Computed values

| compound | symmetry | case | method | remark | result |
|---|---|---|---|---|---|
| HfTiMoNi | No. 216 | - | DFT (PBEsol) | - | volume 15 Å3/atom |
| ZrMo2N3 | P-6m2 | - | PET-OMAD-S (machine-learned potential) | - | volume 10 Å3/atom |
| GeSi13 | No. 160 | - | DFT (PBEsol) | - | computed VBM–CBM gap 0.4 eV |
| VNbC2 | P-6m2 | on the lattice of TaNbC2 | HISS | without LO-TO splitting | highest phonon wavenumber at q = 0 (without LO–TO splitting) 675 cm-1 |